compound, system, theory, remark, result
"clean Si(001)-2x1, one subsurface Sb just under the site", "reaction BH3(g) → BH2* + H* (dissociative adsorption) at the two atoms of one dimer (bare Si and bare Si), 2.36 nm² cell", r2SCAN+rVV10, -, "ZPE(TS) − ZPE(adsorbed state) -0.05 eV; zero-point energy correction to the transition-state energy relative to the separated reactants 0.06 eV; change in zero-point energy on adsorption, before reaction 0.11 eV; zero-point vibrational contribution to the energy of reaction, with the separated reactants as the zero of energy and the product as the final state 0.07 eV"
otherwise Cl-passivated Ge(001)-2×1 surface, "reaction Cl* + H* → HCl(g) (recombinative desorption) at the two atoms of one dimer (Ge-Cl and Ge-H), 2.56 nm² cell", r2SCAN+rVV10, -, zero-point vibrational energy correction to the barrier height -0.08 eV; zero-point energy correction to the reaction energy to the separated products -0.06 eV
β-phase Si₃N₄(0001) at coverages of 6.0 NH₂ nm⁻² and 6.0 NH nm⁻², "reaction N-H* + SiH3(NiPr2) → N-SiH2(NiPr2)* + H2 (first ligand exchange), 1.50 nm² cell", r2SCAN+rVV10, -, ZPE contribution to Ea (from the adsorbed state) -0.12 eV; zero-point energy correction to the transition-state energy relative to the separated reactants -0.10 eV; ZPE contribution to the adsorption energy of the intact reactant 0.02 eV; ΔZPVE from isolated reactants to isolated products -0.20 eV
H/Si(110) at a coverage of one H on every top-layer Si atom, "etch step (*Si)(*SiH)2SiH + CF2(g) → (*Si)(*SiH)SiH-CF2-*SiH (CF2 inserting into the Si-Si chain bond), 1.25 nm² cell", r2SCAN+rVV10, -, "zero-point vibrational energy (ZPVE) correction to the barrier height from the adsorbed state 0.04 eV; ZPE correction to the transition-state energy relative to the separated reactants 0.07 eV; change in zero-point energy upon adsorption, before reaction 0.02 eV; zero-point energy difference, product minus isolated reactants 0.11 eV"
bare Al₂O₃(0001) (α phase), "reaction MoF6 → MoF5* + F* (dissociative adsorption), 1.37 nm² cell", r2SCAN+rVV10, the path was followed in a higher electronic state; the saddle covers only part of the step; the saddle may be that of another motion; the surface has already gained unpaired spins, ZPE(TS) − ZPE(adsorbed state) 0.03 eV
OH-covered wurtzite ZnO(0001) with 5.6 bridging OH groups per nm², "reaction OH* + aniline → NHPh* + H2O (surface group's replacement), 1.08 nm² cell", r2SCAN+rVV10, a more strongly bound state lies off this path; the polar slab has an unscreened field, "ZPE(TS) − ZPE(adsorbed state) -0.09 eV; change in zero-point energy on adsorption, before reaction 0.06 eV"
Ga-adatom-stabilized clean GaN(0001)-(2×2) surface, "reaction CH4(g) → CH3* + H* (dissociative adsorption; CH3 goes to the Ga rest atom and H to the Ga adatom) at an adatom and the nearest rest atom (bare Ga and bare Ga), 1.05 nm² cell", r2SCAN+rVV10, -, "ZPE(TS) − ZPE(adsorbed state) -0.15 eV; zero-point energy correction to the transition-state energy relative to the separated reactants -0.13 eV; change in zero-point energy on adsorption, before reaction 0.03 eV; zero-point vibrational contribution to the energy of reaction, with the separated reactants as the zero of energy and the product as the final state -0.03 eV"
α-quartz SiO2(0001) with 9.7 geminal silanols per nm², "reaction O-H* + HfCl4 → O-HfCl3* + HCl (first ligand exchange), 1.44 nm² cell", r2SCAN+rVV10, -, "ZPE(TS) − ZPE(adsorbed state) -0.13 eV; zero-point energy correction to the transition-state energy relative to the separated reactants -0.10 eV; change in zero-point energy on adsorption, before reaction 0.02 eV; difference in zero-point energy between the separated products and the separated reactants (products minus reactants) -0.13 eV"
Ru(0001) with 4.0×10¹⁴ cm⁻² Cl adsorbed on the terrace, "etch step *RuCl3 + *Cl → RuCl4(g) (the Ru is an adatom, and takes Cl from the terrace), 1.01 nm² cell", r2SCAN+rVV10, the saddle may be that of another motion, ΔE_ZPE for the activation barrier 0.00 eV
AlN(101̄0) passivated with one NH₂ group per top-layer Al and one H atom per top-layer N, "reaction N-AlMe2* + H → N-AlMe(CH2)* + H2 (hydrogen abstraction by a radical; following N-H* + AlMe3 → N-AlMe2* + CH4; the grafted Al is bonded to one N and one NH2 of the surface), 0.93 nm² cell", r2SCAN+rVV10, -, ZPE contribution to Ea (from the adsorbed state) -0.06 eV; zero-point energy correction to the transition-state energy relative to the separated reactants -0.05 eV; ΔZPVE from isolated reactants to isolated products -0.08 eV
"clean Si(001)-2x1, one C in the nearest non-bonded like site of the top layer", "reaction BH3(g) → BH2* + H* (dissociative adsorption) at the two atoms of one dimer (bare Si and bare Si), 2.36 nm² cell", r2SCAN+rVV10, -, "ZPE(TS) − ZPE(adsorbed state) -0.04 eV; zero-point energy correction to the transition-state energy relative to the separated reactants 0.06 eV; change in zero-point energy on adsorption, before reaction 0.10 eV; zero-point vibrational contribution to the energy of reaction, with the separated reactants as the zero of energy and the product as the final state 0.07 eV"
2×1-reconstructed clean Si(001), "reaction SiH4(g) → SiH3* + H* (dissociative adsorption; SiH3 goes to the P atom and H to the Si atom) at the two atoms of one dimer (bare Si and bare P), 2.36 nm² cell", r2SCAN+rVV10, -, "ZPE(TS) − ZPE(adsorbed state) -0.01 eV; zero-point energy correction to the transition-state energy relative to the separated reactants 0.03 eV; change in zero-point energy on adsorption, before reaction 0.03 eV; zero-point vibrational contribution to the energy of reaction, with the separated reactants as the zero of energy and the product as the final state 0.06 eV"
clean (1̄11)-oriented slab of monoclinic ZrO₂, "etch step *ZrF + HF(g) → *ZrF-F + H (on 1 O) (HF splitting its H-F bond; once the site has reacted with 1 HF), 1.33 nm² cell", r2SCAN+rVV10, the saddle covers only a later part of the step, "ΔE_ZPE for the forward barrier, taken from the beginning of the path -0.01 eV; zero-point energy correction to the transition-state energy, relative to the separated reactants 0.11 eV"
clean Ge₀.₈₇₅Sn₀.₁₂₅(001)-(2×1) surface of a layer commensurate with the germanium lattice (−1.9% in-plane strain), "reaction PH3(g) → PH2* + H* (dissociative adsorption) at the two atoms of one dimer (bare Ge and bare Ge), 2.56 nm² cell", r2SCAN+rVV10, one random arrangement of the alloy, "ZPE(TS) − ZPE(adsorbed state) -0.11 eV; zero-point energy correction to the transition-state energy relative to the separated reactants -0.02 eV; change in zero-point energy on adsorption, before reaction 0.09 eV; zero-point vibrational contribution to the energy of reaction, with the separated reactants as the zero of energy and the product as the final state 0.04 eV"
H-terminated Si₀.₅Ge₀.₅(100)-(2×1) with one H per dimer atom, "etch step (*Ge)(*GeH)(*Si)SiH + HF(g) → (*GeH)(*Si)SiHF + *GeH (HF breaking the Si-Ge back bond), at the Si that starts bonded to H at 1.49, Si at 2.36, Ge at 2.40 and Ge at 2.45 Å, whose 2.40 Å bond breaks, 1.22 nm² cell", r2SCAN+rVV10, one random arrangement of the alloy, "zero-point vibrational energy (ZPVE) correction to the barrier height from the adsorbed state -0.10 eV; ZPE correction to the transition-state energy relative to the separated reactants -0.06 eV; change in zero-point energy upon adsorption, before reaction 0.04 eV; zero-point energy difference, product minus isolated reactants 0.02 eV"
"clean Si(001)-2×1, with one Ga atom just under the site", "reaction SiH4(g) → SiH3* + H* (dissociative adsorption) at the two atoms of one dimer (bare Si and bare Si), 2.36 nm² cell", r2SCAN+rVV10, -, "ZPE(TS) − ZPE(adsorbed state) -0.01 eV; zero-point energy correction to the transition-state energy relative to the separated reactants 0.02 eV; change in zero-point energy on adsorption, before reaction 0.04 eV; zero-point vibrational contribution to the energy of reaction, with the separated reactants as the zero of energy and the product as the final state 0.06 eV"